| Compound | Space group | Case | Functional | Remark | Result |
|---|---|---|---|---|---|
| baddeleyite-type HfO2 | - | carbon–yttrium defect pair (C_O–Y_Hf), charge 0, spin 1/2, on the O site with 3 Hf at a mean 2.08 Å, about C1 symmetry, nucleus: O with 3 Hf at 2.04 to 2.13 Å, 2.71 Å from the atom with the most spin | r2SCAN on HSE06 geometries | - | spin density integrated over the atom's Voronoi cell 0.034 electrons |
| alpha-quartz SiO2 | #154 | germanium–zirconium defect pair (Ge_Si–Zr_Si), N↑ − N↓ equivalent to 0 μB at q = 0 and 1 μB at q = -1 | DD-r2SCAN | the same atoms are lower as another defect; the pair isn't bound at some charges; from an extrapolated curve; such values missed their lab check | ΔE_rel at q = -1, initial geometry q = 0 3.76 eV |